Simulation summary

In experiments on InAs (F-43m), the density is 5.68 g/cm³ (300 K). According to PBEsol, NaCl-type indium arsenide has a density ρ of 6.979 g cm⁻³, an average nearest-neighbour interatomic distance of 2.826 angstrom, an a-axis lattice constant of 5.652 angstrom and a minimum distance from In to any other atom of 2.826 angstrom.

At the PET-OMAD-S+D3(BJ) (machine-learned potential) level, 2H-CuGaO2 in P63/mmc (+3% biaxial strain in the (0001) plane, other dimensions held) shows a strain energy of 18.81 meV/atom and an average in-plane stress (tensile positive) of 8.773 GPa.

At the SevenNet-l3i5 (machine-learned potential) level, Zr3Ge3N8 in R3 (remark: doubtful: it relaxed to a cell whose proportions differ from the given one's by over 8%) shows a G_Hill of 57.00 GPa, a VRH Young's modulus of 147.6 GPa, a stiffness matrix element C11 of 201.8 GPa, a stiffness matrix element C12 of 77.14 GPa, a stiffness matrix element C13 of 68.91 GPa and a stiffness matrix element C33 of 247.0 GPa.

Measurements on Ir (Fm-3m) find a C44 of 262 GPa (fcc). At the PBE level, fcc Ir in Fm-3m shows a stiffness matrix element C44 of 259.2 GPa.

At the PET-MAD-S 1.6 (machine-learned potential) level, CuHfN2 in P3m1 (-1.5% uniaxial strain parallel to [0001]) shows a V/N of 11.4 Å^3/atom.

At the PBEsol level, Hf2ZrSnO8 in P1 (+1.6% uniaxial strain parallel to [001]) shows a distance from zirconium to the furthest atom in its first coordination sphere of 2.339 angstrom and an average lateral strain of -0.441 %.

As measured, SrSnO3 (perovskite, Pnma) has a density of 6.434 g/cm³ (from unit-cell volume). At the PBE level, cubic strontium stannate shows a density ρ of 6.089 g cm⁻³, an average nearest-neighbour interatomic distance of 2.224 angstrom, an a-axis lattice constant of 4.109 angstrom and a mean distance d_avg of the 12 nearest atoms from the Sr site of 2.905 angstrom.

At the mBJ level, Sc3TaO7 in C222_1 shows a m_e* of 1.73 m₀.